First-principles data

With PBEsol, we obtain for a neutral H interstitial in LaCuOS [P4/nmm] (under +1% of biaxial strain in the (001) plane, 32-atom cell) a largest shift of a host atom of 0.352 Å. With LDA, we obtain for neutral interstitial magnesium in ordered MgSn0.5Si0.5N2 [I-4, #82] (32-atom simulation cell) a largest shift of a host atom of 0.790 Å. With PBEsol, we obtain for a neutral interstitial nitrogen atom in beta-tin Si [I41/amd, #141] (32-atom simulation cell) a largest shift of a host atom of 0.419 Å. With r²SCAN, we obtain for a neutral interstitial fluorine atom in half-Heusler TiCoSb (24-atom simulation cell) a largest shift of a host atom of 0.929 Å.